First-principles data

Crystal & Symmetry & System & Method & Remark & Result \\
\hline
BaCu2Al3 & P6/mmm & neutral Cu vacancy, 36-atom cell, from the pure elements & HSE06 & doubtful: it includes the strain energy of another functional's geometry & ΔE$_f$ 0.94 eV \\
tetragonal AcZnAsO & P4/nmm & (101)-oriented surface, slab thickness = 11.3 Å & HSE06 & - & mean nearest-neighbor separation 2.443 Å; slab thickness between the outermost nuclei 10.33 Å; minimum nearest-neighbour distance 2.292 Å \\